Computed values

| Formula | System | Theory | Remark | Result |
|---|---|---|---|---|
| freestanding (100)-oriented cubic Fm-3m HfO$_2$ thin film with a thickness of 6 cation layers | no adsorbates, symmetry imposed | r2SCAN+rVV10 | not checked against measurements; keeps its phase only while its symmetry is held | surface energy per unit area (mean of both faces) 2.97 J/m²; energy measured from that of the bulk P21/c monoclinic structure 987.3 meV per cation; energy relative to the most stable structure found for this film 391 meV per cation; magnitude of the vacuum-level step across the film 0.00 eV |
| vacuum-separated Hf$_{0.5}$Zr$_{0.5}$O$_2$ (110) slab containing 8 cation planes and constructed from the non-centrosymmetric orthorhombic structure (space group Pca2_1) | unpassivated surfaces, -3% equibiaxial strain, polar direction c, Hf and Zr ordered in alternate layers | r2SCAN+rVV10 | not checked against measurements; it may have no barrier to the lower form; only metastable | surface energy per unit area (mean of both faces, relative to the equally strained crystal) 2.15 J/m²; relative energy (unstrained monoclinic P21/c bulk taken as zero) 708.5 meV per cation; energy relative to the most stable structure found for this film 39 meV per cation; magnitude of the vacuum-level step across the film 0.01 eV |
| a free-standing (110) film of 12 cation layers cut from cubic (Fm-3m) ZrO2 | bare, held to its symmetry | one-shot HSE06 on r2SCAN+rVV10 orbitals and geometries | not checked against measurements; keeps its phase only while its symmetry is held | surface energy per unit area (mean of both faces) 1.42 J/m²; energy measured from that of the bulk P21/c monoclinic structure 444.0 meV per cation |